Formula	Space group	Functional	Result
Bi2YS4I	C2/m	RS-DDH	theoretical E_gap 1.85 eV
K2V6O13	C2/m, monoclinic	PBE+U	maximum local spin moment 1.220 Bohr magnetons